Computed values

Substitutional As on the Al site (As_Al) in AlTi3C2 in P6_3/mmc (1 out of 8) was studied in PET-OMat-S (machine-learned potential), where its substitution energy equals -0.76 eV. Within HSEsol, a neutral Sn-on-Au antisite (Sn_Au) (next to 1 Au, 1 In and 6 Sn) in Sn3In3Au3Pd in P3m1 (30-atom host supercell) (remark: doubtful) is found to have an electronic DOS in a window of about ±0.4 eV centered on the Fermi energy of 0.331 states/eV per atom. Within HSE06, the (11-20) ZrHfAsP surface in R3m (7.3-Å-thick slab) is found to have a work function φ of 3.90 eV. Pt4Ni3Fe2 in Fmm2 was studied in PBEsol, where its V/N equals 12.8 Å³/atom. Within HSE06, the (10-10) EuMg2 surface in P6_3/mmc (16.2-Å-thick slab) is found to have a work function φ of 2.89 eV. the (010) KCNS surface in Pbcm (9.9-Å-thick slab) was studied in PBEsol, where its ionization potential (IP) equals 5.97 eV. the (010) Zn2HgS3 surface in Cmc2_1 (10.2-Å-thick slab) was studied in PBEsol, where its calculated bandgap energy equals 1.08 eV. GaAl3Co2Ir4Hf2Ti4 in Fmm2 was studied in r2SCAN, where its ρ equals 11.11 g/cm³, its mean nearest-neighbour distance equals 2.624 angstrom, its unit cell dimension a equals 8.168 angstrom, its b-axis lattice constant equals 8.171 angstrom, its c equals 14.21 angstrom and its avg. distance from Al to its 13 NNs equals 2.799 angstrom.